r2SCAN+rVV10 with HSE06 band edges gives Ge$_4$As$_2$Te$_7$(0001) on top of GaAs(111)A, fit 2 a ΔE$_v$ (film relative to the substrate) of -0.00526 eV and a ΔE$_c$ (film relative to the substrate) of -1.15 eV.
r2SCAN+rVV10 with HSE06 band edges gives F-43m GaP(110) on F-43m ZnSe(110) a ΔE$_v$ (film relative to the substrate) of 0.397 eV and a ΔE$_c$ (film relative to the substrate) of 0.268 eV.
r2SCAN+rVV10 with HSE06 band edges predicts that CdP$_2$(010) on top of Si$_2$CN$_4$(100) has a ΔE$_v$ (film relative to the substrate) of 2.97 eV and a ΔE$_c$ (film relative to the substrate) of -0.682 eV.
r2SCAN+rVV10 with HSE06 band edges gives SnO(001) on top of TiO$_2$(112) [I4$_1$/amd] a ΔE$_v$ (film relative to the substrate) of 3.32 eV and a ΔE$_c$ (film relative to the substrate) of -0.0303 eV.
r2SCAN+rVV10 with HSE06 band edges predicts that rhombohedral barium hexafluorostannate (11-20)/cubic carbon(100), lattice match 2 has a ΔE$_v$ (film relative to the substrate) of -4.46 eV and a ΔE$_c$ (film relative to the substrate) of -2.01 eV.
r2SCAN+rVV10 with HSE06 band edges gives BiO$_2$(100) on top of AlGaN$_2$(100) [wurtzite (11-20)] a ΔE$_v$ (film relative to the substrate) of -1.13 eV and a ΔE$_c$ (film relative to the substrate) of -3.21 eV.
r2SCAN+rVV10 with HSE06 band edges predicts that MgAl$_2$C$_2$(0001) on top of ZnGa$_2$O$_4$(111) has a ΔE$_v$ (film relative to the substrate) of 3.00 eV and a ΔE$_c$ (film relative to the substrate) of 1.10 eV.
r2SCAN+rVV10 with HSE06 band edges gives RbAlF$_4$(100) on top of LuVO$_4$(110) a ΔE$_v$ (film relative to the substrate) of -2.06 eV and a ΔE$_c$ (film relative to the substrate) of 3.18 eV.
r2SCAN+rVV10 with HSE06 band edges predicts that R-3m Th3N4(0001) on Fm-3m Mg2Si(111) has a ΔE$_v$ (film relative to the substrate) of -1.39 eV and a ΔE$_c$ (film relative to the substrate) of 0.305 eV.
r2SCAN+rVV10 with HSE06 band edges predicts that Sr$_3$Sn$_2$O$_7$(100) on top of Si(110) has a ΔE$_v$ (film relative to the substrate) of -3.17 eV and a ΔE$_c$ (film relative to the substrate) of -0.160 eV.
r2SCAN+rVV10 with HSE06 band edges predicts that hexagonal BN(0001) on top of HgCdTe$_2$(100) [zincblende (110)], fit 2 has a ΔE$_v$ (film relative to the substrate) of -1.62 eV and a ΔE$_c$ (film relative to the substrate) of 3.47 eV.
r2SCAN+rVV10 with HSE06 band edges predicts that CaNb$_2$O$_6$(110) on top of Ag$_2$ZnSnS$_4$(001), fit 2 has a ΔE$_v$ (film relative to the substrate) of -3.03 eV and a ΔE$_c$ (film relative to the substrate) of 0.932 eV.
r2SCAN+rVV10 with HSE06 band edges predicts that C2/m Ga2O3(100) on I4/mcm Ba3TiS5(001) has a ΔE$_v$ (film relative to the substrate) of -3.34 eV and a ΔE$_c$ (film relative to the substrate) of -1.38 eV.
r2SCAN+rVV10 with HSE06 band edges gives MgO(100) on top of BAs(100) a ΔE$_v$ (film relative to the substrate) of -3.98 eV and a ΔE$_c$ (film relative to the substrate) of 0.963 eV.
r2SCAN+rVV10 with HSE06 band edges predicts that MgTe$_2$(100) on top of BaSe(100) has a ΔE$_v$ (film relative to the substrate) of -0.0158 eV and a ΔE$_c$ (film relative to the substrate) of -0.941 eV.
r2SCAN+rVV10 with HSE06 band edges predicts that F-43m InSb(110) on P-4m2 Si3Ge(112) [diamond structure (110)] has a ΔE$_v$ (film relative to the substrate) of 0.114 eV and a ΔE$_c$ (film relative to the substrate) of -0.622 eV.